Calculated properties

Q: What does MACE-MPA-0 (machine-learned potential) give for Al2O9Sr3Ti in P-3m1, No. 164?
A: The incompressibility is 157 GPa.

Q: What does PBEsol+D3(BJ) give for CsF6NaSe in P312, No. 149 (remark: doubtful)?
A: The average electron effective mass is 1.74 m0.

Q: What does r2SCAN+rVV10 give for CuIn3Mg3Ni2 in P-62m, No. 189?
A: The E_form is -0.10 eV per atom.

Q: What does DFT (r2SCAN) give for MoIr3Al2 in P4/mmm?
A: The mean atomic volume is 13.8 A^3/atom.